First-principles data

| Compound | System | Theory | Remark | ω_harm (lowest mode of the band) [1/cm] | Maximum harmonic wavenumber among the band's modes [1/cm] |
|---|---|---|---|---|---|
| SiO₂(101) (α-cristobalite, 4.9 single silanols/nm²) | band of the antisymmetric N-C stretch of CH3 bonded to N (mixed with the rock of CH3 bonded to N; 3 modes per cell) at the reacting site after the step O-H* + Mo(NMe2)4 → O-Mo(NMe2)3* + HNMe2, 1.6 nm² surface cell | r2SCAN+rVV10 | such values missed their lab check in r2SCAN+rVV10; the product may have lower forms | 1152 | 1176 |